DFT results

formula	system	theory	remark	result
V_Ga near the interface of HfO₂ with the (0001) face of GaN	1.6 Å into the GaN from interface 2, the N face, (000-1), of GaN against HfO2, at a site bonded to 4 N	HSE	one site in one model; this method missed its lab check	one third of the trace of the 14N hyperfine tensor A, atom with the most spin, charge state 0 22.7 MHz
V_Ga(H)_3 defect near the interface of an Al₂O₃ overlayer on GaN(0001)	3.4 Å into the GaN from interface 1, the Ga face, (0001), of GaN against Al2O3	HSE	one site in one model; this method missed its lab check	one third of the trace of the 14N hyperfine tensor A, atom with the most spin, charge state +1 29.4 MHz
a Ga vacancy near the interface of SiO2 on the polar faces of Al0.25Ga0.75N	5.8 Å into the Al0.25Ga0.75N from interface 1, the metal face, (0001), of Al0.25Ga0.75N against SiO2, at a site bonded to 4 N	HSE	one site in one model; this method missed its lab check	one third of the trace of the 14N hyperfine tensor A, atom with the most spin, charge state -2 37.0 MHz
vacant Ga site near the interface of pseudomorphic Al₀.₂₅Ga₀.₇₅N on GaN(0001)	6.1 Å into the Al0.25Ga0.75N from interface 2, the N face, (000-1), of GaN against Al0.25Ga0.75N, at a site bonded to 4 N	HSE	one site in one model; this method missed its lab check	one third of the trace of the 14N hyperfine tensor A, atom with the most spin, charge state 0 11.6 MHz
an O vacancy with added NH near the interface of amorphous Al2O3 on amorphous InGaZnO4	0.4 Å into the amorphous Al2O3 from interface 2	HSE	one site in one model; the passivant doesn't stay bonded at the defect; this method missed its lab check	one third of the trace of the 14N hyperfine tensor A, atom with the most spin, charge state +5 40.9 MHz
N_Si substituent at a Si dangling-bond site with three C back-bonds near the SiO₂/4H-SiC(11-20) interface	0.8 Å into the 4H-SiC from interface 2	HSE	one site in one model; this method missed its lab check	one third of the trace of the 14N hyperfine tensor A, atom with the most spin, charge state +1 40.7 MHz